{"formula": "Al2PAs", "sg": "R3m, rhombohedral", "xc": "r²SCAN", "computed bandgap [eV]": 1.72}
{"formula": "TiNbSe4", "sg": "P2/m, monoclinic", "case": "ε_biax = +1% in the (001) plane", "xc": "HSE06+D3(BJ)", "minimum optical phonon frequency ω_min at the Γ point (imaginary modes negative) [cm⁻¹]": 119.5}
{"formula": "TiWGeSi3", "sg": "P4mm, tetragonal", "xc": "r²SCAN", "mean atomic volume [Å³ per atom]": 14.1}
{"formula": "PbSi7C2Ge6", "sg": "Imm2, orthorhombic", "xc": "r²SCAN", "longest center-to-vertex distance in the Si coordination polyhedron [Å]": 2.313}
{"formula": "Mg3HgSe4", "sg": "P-43m", "xc": "vdW-DF-C09", "average electron effective mass [m₀]": 0.15}
{"formula": "cesium dichlorobromide", "sg": "R-3m, rhombohedral", "xc": "r²SCAN", "hole conductivity effective mass (directional harmonic mean) [m₀]": 2.306, "Voigt–Reuss–Hill shear modulus [GPa]": 6.69, "Young's modulus E in the Hill approximation [GPa]": 17.10, "second-order elastic constant C11 [GPa]": 23.01, "second-order elastic constant C12 [GPa]": 9.11}
{"formula": "thorium nitride bromide", "sg": "P4/nmm, tetragonal", "xc": "HSE", "computed bandgap [eV]": 3.54}
{"formula": "RbIn4I5", "sg": "I4/m, tetragonal", "case": "ε_biax = +2.25% in the (001) plane", "xc": "r²SCAN+rVV10", "E(ε) − E(0) [meV/atom]": 5.535, "average in-plane stress (σ_xx + σ_yy)/2 (tensile > 0) [GPa]": 0.865}
{"formula": "Be4Zn3CdSe8", "sg": "P1, triclinic", "xc": "r²SCAN", "average bond length from Cd to its 4 closest atoms [Å]": 2.611}
{"formula": "VGaRu2", "sg": "P4/mmm, tetragonal", "xc": "DFT-LDA", "mean density of states in a window of roughly ±0.2 eV centred on E_F [states/eV per atom]": 0.449, "⟨v_F⟩ [10⁵ m/s]": 3.629}
{"formula": "Hf3TiP4", "sg": "P3m1, trigonal", "case": "pressure: 7.5 GPa", "xc": "r²SCAN", "relative change in volume ΔV/V_0 [%]": -4.529}
{"formula": "AuPd2Sn", "sg": "I-4m2, tetragonal", "case": "in the unit cell of AuAg2Sn", "xc": "r²SCAN", "average distance from each atom to its closest neighbor [Å]": 2.951, "average nearest-neighbor distance at the 12-coordinate Pd site [Å]": 2.997}
{"formula": "Ta6CN5", "sg": "P-6m2, hexagonal", "xc": "r²SCAN+SOC", "mean atomic volume [Å³ per atom]": 10.9}
{"formula": "NiCu3", "sg": "Cmmm, orthorhombic", "xc": "EAM (force field)", "mean atomic volume [Å³ per atom]": 11.6}
{"formula": "Mo2Ni", "sg": "I4/mcm, tetragonal", "xc": "rVV10", "mean density of states in a window of roughly ±0.2 eV centred on E_F [states/eV per atom]": 1.127}
{"formula": "Si2STe2Se", "sg": "Cm, monoclinic", "xc": "vdW-DF2", "average electron effective mass [m₀]": 0.57}
{"formula": "MgPt2Al", "sg": "P4/mmm", "xc": "BEEF-vdW", "minimum optical phonon frequency ω_min at the Γ point (imaginary modes negative) [cm⁻¹]": 74.52}
{"formula": "CaAgF4", "sg": "I4/mcm, tetragonal", "xc": "GGA-PBEsol", "remark": "without LO-TO splitting", "highest Γ-point phonon frequency [cm⁻¹]": 433}
{"formula": "K2ThI2Br4", "sg": "C2/m, monoclinic", "xc": "r²SCAN+D3(BJ)", "average bond length from I to its 3 closest atoms [Å]": 3.358, "average bond length from Br to its 3 closest atoms [Å]": 3.139}
{"formula": "Ga2Al2As3Sb", "sg": "Fmm2, orthorhombic", "xc": "PET-MAD-S 1.6 (machine-learned potential)", "remark": "without LO-TO splitting", "highest Γ-point phonon frequency [cm⁻¹]": 358}
{"formula": "LuBrI2", "sg": "P21/m, monoclinic", "case": "ε_biax = +1.5% in the (010) plane", "xc": "HSE06+D3(BJ)", "computed bandgap [eV]": 3.34}
{"formula": "LaPt3Al2", "sg": "P6/mmm, hexagonal", "xc": "r²SCAN", "formation energy from the elements [eV/atom]": -1.20}
{"formula": "HfSnSe2Te2", "sg": "C2/m, monoclinic", "xc": "mBEEF", "remark": "doubtful: it includes the strain energy of another functional's geometry", "formation energy from the elements [eV/atom]": -0.62}
{"formula": "PbPtS2Se2", "sg": "Imm2, orthorhombic", "xc": "rev-vdW-DF2", "mean atomic volume [Å³ per atom]": 25.9}
{"formula": "Na2Cd2SSe2", "sg": "C2/m, monoclinic", "xc": "r²SCAN", "mean atomic volume [Å³ per atom]": 26.8}
{"formula": "Cd3HgS2Te2", "sg": "R3m, rhombohedral", "xc": "HSE", "formation energy from the elements [eV/atom]": -0.55}
{"formula": "CuGa3P2Se2", "sg": "P-4m2, tetragonal", "xc": "LAK", "remark": "doubtful", "average electron effective mass [m₀]": 0.24}
{"formula": "MgScGaO4", "sg": "Imma, orthorhombic", "xc": "PET-OMAD-S (machine-learned potential)", "Voigt–Reuss–Hill shear modulus [GPa]": 92.87, "Young's modulus E in the Hill approximation [GPa]": 235.5, "VRH Poisson's ratio": 0.268, "v_L (polycrystal) [km s⁻¹]": 8.141, "aggregate shear-wave velocity V_S [km s⁻¹]": 4.584, "elastic-constant Debye temperature T_D [K]": 684.9}
{"formula": "In3Al2P4Sb", "sg": "Imm2, orthorhombic", "case": "uniaxially strained by -0.8% along [100]", "xc": "HSE", "computed bandgap [eV]": 1.12}
{"formula": "Ti4N", "sg": "Cmmm", "xc": "DFT-LDA", "minimum optical phonon frequency ω_min at the Γ point (imaginary modes negative) [cm⁻¹]": 62.68}
{"formula": "RbNa2As", "sg": "Fm-3m, cubic", "xc": "HSE", "computed E_g (direct) [eV]": 1.107, "hole conductivity effective mass (directional harmonic mean) [m₀]": 0.261}
{"formula": "Sc3TiN4", "sg": "Cmmm, orthorhombic", "xc": "revTPSS", "formation energy from the elements [eV/atom]": -1.96}